Calculated properties

Compound	Space group	Case	experiment	Method	Remark	Work function [eV]
PdTe₂	Pa3̄	(001) surface plane, 13.3 Å thick	-	PBE	-	4.55
LaRu2P2	I4/mmm	(101) surface, 11.3 Å film	-	PBEsol	-	4.70
NiCu₄	-	thin film exposing the (001) face, ~11 Å thick ({311} of the parent cubic lattice), outermost Cu replaced by Al	-	BLYP	-	3.83
Fe2Si	P-3m1	(10-10) surface, 13.6 Å film	-	PBE	-	4.61
TaSTe	R3m	free-standing 2D crystal, 3 ML	-	PBE+D3(BJ)	doubtful	4.80
TiCrC2	R-3m	(11-20) surface, 8.8 Å film	-	PBE	doubtful	4.23
IrO2	P42/mnm	(100) surface, 4.5 Å film	-	PBE	-	6.06
TiS₂	P3̄m1	free-standing 2D crystal, 1L	-	LDA	doubtful	5.98
PdNiSi₂	Pmc2₁	(010) surface plane, 5.9 Å thick	-	PBE	-	4.25
TiIrSi₂	Pmn2₁	(100) surface plane, 7.9 Å thick	-	PBEsol	-	4.75
Zr2SSe2Te	-	sheet	-	rev-vdW-DF2	doubtful	5.07
monoclinic CoGe	-	(100) surface plane, 5.8 Å thick	-	PBE	-	4.42
ZrNiSi₂	Pmn2₁	(100) surface plane, 7.7 Å thick	-	PBEsol	-	4.07
WMoTe₃S	-	free-standing 2D crystal	-	optB88-vdW	doubtful	5.17
rock-salt HfN	Fm3̄m	(001) surface plane, 4.5 Å thick	HfN (Fm-3m): work function = 3.7 eV	PBE	-	2.82
HfSTe	P3m1	free-standing 2D crystal, 2 ML	-	LDA+SOC	doubtful	5.06
NiAs-type AuSn	-	(112̄0) surface plane, 4.3 Å thick	-	PBEsol	-	4.11
Zr2NiP	P21/m	(010) surface, 3.6 Å film	-	LDA	-	3.79
ordered Ba₀.₇₅Sr₀.₂₅	Fm3̄m	(110) surface plane, 10.3 Å thick	-	PBEsol	-	2.48
GeSb₂Te₄	-	neutral vacancy on the Te sublattice (V_Te) (next to 6 Sb) in a sheet, periodic cell with 28 atoms	-	BLYP	doubtful	4.03
Ti	-	thin film exposing the (101̄0) face, approx. thickness 13 Å, Ta instead of the outermost Ti	-	PBEsol	-	4.73
RuNi₂Cu₂	C2/m	(001) surface plane, 4.1 Å thick	-	PBEsol	-	4.50
CoAl₃	P4/mmm	(110) surface plane, 7.8 Å thick	-	LDA	-	4.71
bcc Ta	-	(110) surface plane, 11.6 Å thick	work function = 4.8 eV (bcc, single crystal, (110) face, thermionic emission)	PBE	-	4.94
Pt₂B	P6₃/mmc	(101̄0) surface plane, 7.6 Å thick	-	PBE	doubtful: the cells may differ in a second way, such as a distortion that only some of them made, so their differences needn't come from the stated change	5.28
PtNiS₂	R3m	free-standing 2D crystal, 2 ML	-	PBE	doubtful	5.18
HfZrSe₂Te₂	P2/m	free-standing 2D crystal, 2 ML	-	HSE06	-	4.97
ordered CoGe₀.₅Si₀.₅	P2₁	(001) surface plane, 9.0 Å thick	-	r2SCAN	-	4.57
δ′-Ti₂N	-	(110) surface plane, 5.8 Å thick	-	LDA	-	2.89
B2 HfCo	Pm-3m	(110) surface, 13.2 Å film	-	PBE	not the ground state	4.00
SrAlSi	P6̄m2	(112̄0) surface plane, 10.6 Å thick	-	r2SCAN	-	3.68
Al₂InGaTeSe₃	-	substitutional Sn impurity at the Al site (Sn_Al) (next to 1 Ga and 3 Se) in a sheet, 1-in-8 replacement	-	LDA	doubtful	4.67